{"compound": "interstitial O at the coincidence interface of Al3Sc(111) with O-terminated α-quartz SiO2(0001)", "system": "one solute atom per 0.87 nm², matched at 3:4 surface cells, rotated by 30°, SiO2 strained by 1.7% and 1.7%", "method": "r²SCAN", "remark": "not checked against measurements; an idealized interface, with no sites tried inside the SiO2; the partner has distorted; the fracture surfaces are metastable; may depend strongly on the coverage; a lower structure may exist; the conductor would break within itself first; the bare oxygen-rich face may have a lower form", "free-surface segregation energy from an interstitial site in bulk Al3Sc (negative if bound) (solute on the Al3Sc fracture surface) [eV]": -1.94}